First-principles data

bare (110) face of NiAl, Ga atom (bonded to 3 Cl, and to Ni of the surface) of intact adsorbed GaCl3, at a coverage of 1.08/nm²; r2SCAN on r2SCAN+rVV10 geometries (remark: at best metastable, as a reacted form is lower); Ga Bader charge (ground state) 1.11 e; Q_Bader of Ga (final state, incl. core-hole charge) 1.15 e; Bader electrons gained by the adsorbate upon core-hole creation (overestimates the charge transfer) 0.86
Ti8C5 [R-3m]; rev-vdW-DF2 (remark: not checked against measurements); enthalpy of formation at 298 K (harmonic approximation) -0.818 eV atom⁻¹
gaseous SnMe(SiH3), name: methyl(silyl)tin; binary-encounter-Bethe (BEB) theory on Hartree-Fock orbitals with an ωB97M-V threshold (remark: not checked against measurements); Maxwellian EII rate coefficient at kT_e = 2 eV 9.7e-16 m³/s; Maxwellian EII rate coefficient at kT_e = 3 eV 5.5e-15 m³/s; Maxwellian EII rate coefficient at kT_e = 5 eV 2.7e-14 m³/s; Maxwellian EII rate coefficient at kT_e = 10 eV 1.1e-13 m³/s
α-cristobalite SiO2(101) with 4.9 single silanols per nm², reaction O-SiH(NMe2)2* + H2O2 → O-Si(NMe2)2(OH)* + H2O (oxidant's insertion; following O-H* + SiH(NMe2)3 → O-SiH(NMe2)2* + HNMe2; the grafted Si is bonded to one O of the surface), 1.63 nm² cell; ωB97M-V//r2SCAN+rVV10 (remark: not checked against measurements); ΔE‡ (from the adsorbed state) 1.60 eV; apparent barrier referenced to separated reactants 0.86 eV; ΔE‡_rev (adsorbed products) 6.25 eV
beta-Ga₂O₃ [C2/m, monoclinic], C incorporated on the O sublattice, 3-fold Ga-coordinated O site, mean distance 1.91 Å, total magnetic moment 1 μB for q = +3 and 0 μB for q = +2, metastable configuration for q = +2; DD-r2SCAN (remark: it has rearranged away from the named sites; one charge is never the lowest (negative U); such values missed their lab check); Franck–Condon shift d_FC in charge state +3, from the geometry of charge state +2 1.68 eV; Huang–Rhys factor in charge state +3, starting from the geometry of charge state +2 61; effective harmonic phonon energy of the q = +3 potential energy curve in the +3/+2 configuration coordinate diagram 24 meV; Franck–Condon shift d_FC in charge state +2, from the geometry of charge state +3 1.81 eV; Huang–Rhys factor in charge state +2, starting from the geometry of charge state +3 46; effective harmonic phonon energy of the q = +2 potential energy curve in the +3/+2 configuration coordinate diagram 36 meV
free-standing α-Al₂O₃(11-20) thin film (corundum, R-3c, 6 cation layers), indexing cell 4.8 × 4.8 × 13.0 Å, biaxial strain: +2%, adsorbates: none; one-shot HSE06 on r2SCAN+rVV10 orbitals and geometries (remark: not checked against measurements); E_surf (mean of both faces, relative to the equally strained crystal) 2.11 J/m^2; energy relative to the bulk α (corundum, R-3c) phase without strain 429.5 meV per cation; energy of the equally strained crystal that it was cut from relative to the bulk α (corundum, R-3c) phase without strain 24.3 meV per cation
lutetium-doped wurtzite AlN (8.33% of cation sites), (0001) film, equibiaxial strain -1%, one SQS realization, cell contents Al₄₄Lu₄N₄₈; DFT-LDA (remark: not checked against measurements); lattice parameter a 3.108 Å; c-axis length 5.012 Å
bare Cu(111), reaction Hf(NMe2)4 → Hf(NMe2)3* + NMe2* (Hf(NMe2)4 = tetrakis(dimethylamido)hafnium) at a full inhibitor layer of 1,3-dimethylimidazol-2-ylidene (bound by IMe → C5H7N2* + ½ H2; 3.4 per nm²), 1.48 nm² cell, gas at 10 Pa; transition-state theory on r2SCAN+rVV10 (remark: not checked against measurements; from a constrained structure, not a true saddle; the final products' energy is unknown; the inhibitors move aside, over an unknown barrier; with estimated vibrations); log10(r_net / s⁻¹) per site at 150 °C, competing reactions neglected -41.7; log10(r_net / s⁻¹) per site at 250 °C, competing reactions neglected -34.7; log10(r_net / s⁻¹) per site at 350 °C, competing reactions neglected -30.0